Simulation summary

BeP$_2$ (P4$_1$2$_1$2), T = 600 K
functional: r²SCAN
frequency below which heat is carried in 100 nm grains (50%): 122 cm-1
frequency below which heat is carried in 100 nm grains (90%): 193 cm-1